Q: What does GGA-PBEsol give for Hf2NiZnN in P4/nmm, tetragonal?
A: The density of states within about 0.2 eV of the Fermi level is 0.416 states/eV per atom, the shear modulus (Hill average) is 83.50 GPa, the Young's modulus (Hill average) is 218.2 GPa, the elastic constant C11 is 256.9 GPa, the elastic constant C12 is 171.8 GPa and the elastic constant C13 is 136.0 GPa.

Task: estimate the r²SCAN result for a film, in (111) orientation, of YSn3 (about 11 Å thick, with Ga for the outermost Sn) (remark: doubtful).
Answer: density of states within about 0.2 eV of the Fermi level 0.475 states/eV per atom

Q: What does HISS+SOC give for a film, in (11-20) orientation, of MgIr2Zn6 (about 7 Å thick ({10-10} on the underlying hexagonal axes), with Ag for the outermost Zn)?
A: The density of states within about 0.2 eV of the Fermi level is 0.356 states/eV per atom.

Task: estimate the r²SCAN result for a Fr3As(0001) slab in P63/mmc, hexagonal (11.3 Å film).
Answer: density of states within about 0.2 eV of the Fermi level 0.730 states/eV per atom

Task: estimate the PBEsol+SOC result for the (0001) surface of NbCo2Ni in R-3m (6.2 Å film).
Answer: density of states within about 0.2 eV of the Fermi level 1.122 states/eV per atom, largest spin moment on one atom 0.806 μB and largest orbital moment on one atom, in size 0.034 μB

Task: estimate the r²SCAN result for a MnAu6Ag2(001) slab in C2/m, monoclinic (16.4 Å film).
Answer: density of states within about 0.2 eV of the Fermi level 0.318 states/eV per atom, spin polarisation near the Fermi level -13.11 % and largest spin moment on one atom 4.432 μB

Q: What does GGA-PBEsol give for the (11-20) surface of NiAgAl3 in R3m (8.5 Å film)?
A: The density of states within about 0.2 eV of the Fermi level is 0.507 states/eV per atom.

Task: estimate the GGA-PBEsol result for RhCo2Ni in I4/mmm, tetragonal.
Answer: density of states within about 0.2 eV of the Fermi level 1.169 states/eV per atom, mean Fermi velocity 2.648 10⁵ m/s, spin polarisation near the Fermi level -59.95 % and largest spin moment on one atom 1.849 μB

Q: What does r2SCAN+SOC give for a Mg2Ge(10-10) slab in P-62m, hexagonal (6.2 Å film) (remark: doubtful)?
A: The density of states within about 0.2 eV of the Fermi level is 0.543 states/eV per atom.

Q: What does GGA-PBEsol give for a MgRhCuSn(110) slab in F-43m, cubic (4.4 Å film) (remark: doubtful)?
A: The density of states within about 0.2 eV of the Fermi level is 0.586 states/eV per atom.

Q: What does r²SCAN give for a PdSn(10-10) slab in P63/mmc, hexagonal (14.1 Å film)?
A: The density of states within about 0.2 eV of the Fermi level is 0.513 states/eV per atom.

Task: estimate the r²SCAN result for a Nb3Rh(110) slab in Fm-3m, cubic (6.8 Å film).
Answer: density of states within about 0.2 eV of the Fermi level 1.042 states/eV per atom